Calculated properties

1. Lu₄GeSe₃ (space group I4/mmm): r²SCAN+rVV10 ΔHf -1.7 eV/atom
2. LiMn₄O₈ (space group Cm): r²SCAN+U ΔHf -1.9 eV/atom
3. CaPd₄P₃ (space group Pnma): r2SCAN ΔHf -0.6 eV/atom
4. Cs3Sb2Cl9 (space group Pnma): r²SCAN+rVV10 ΔHf -1.7 eV/atom
5. Gd₈Nb₇O₂₈(PO₄) (space group C2): r2SCAN ΔHf -3.4 eV/atom
6. jacutingaite (HgPt₂Se₃): r²SCAN+rVV10 ΔHf -0.4 eV/atom
7. GdBiBr₆ (space group C2): r²SCAN+rVV10 ΔHf -1.5 eV/atom
8. Sc₂MgN (space group P6₃/mmc): r2SCAN ΔHf -1.1 eV/atom
9. In₂TeS₄ (space group Pnna): r²SCAN+rVV10 ΔHf -0.4 eV/atom
10. Cu₇Ge (space group Fm3̄m): r2SCAN ΔHf 0.0 eV/atom
11. Y₇InV₈O₃₂ (space group I4̄): r2SCAN ΔHf -3.1 eV/atom
12. rock-salt cobaltous oxide: r²SCANh ΔHf -1.4 eV/atom; vs observed: formation enthalpy -237.9 kJ/mol, or -1.233 eV/atom (cubic, 298.15 K)
13. LiHf₂N₃ (space group Immm): r2SCAN ΔHf -1.8 eV/atom
14. rock-salt thulium monophosphide: r2SCAN ΔHf -1.9 eV/atom
15. Ni3Ga7 (space group Im-3m): r2SCAN ΔHf -0.3 eV/atom
16. V2MnSi6 (space group C222): r2SCAN ΔHf -0.4 eV/atom
17. L21 Pd₂TiIn: r²SCAN+rVV10 ΔHf -0.6 eV/atom
18. Y₃Ag₂Zn₉ (space group Immm): r²SCAN+rVV10 ΔHf -0.4 eV/atom
19. CaMg₃Cr₈F₄₈ (space group P1̄): r²SCAN+U+rVV10 ΔHf -2.6 eV/atom
20. CoIr7 (space group Fm-3m): r2SCAN ΔHf 0.0 eV/atom
21. AgHg2GaTe4 (space group I-42m): r2SCAN ΔHf -0.3 eV/atom
22. K₂SiN₂ (space group Ibam): r2SCAN ΔHf -0.7 eV/atom
23. CoIn₃Al₈Sb₁₂ (space group P1): r²SCAN+rVV10 ΔHf -0.1 eV/atom
24. Sr2Pd10H (space group Cmm2): r2SCAN ΔHf -0.4 eV/atom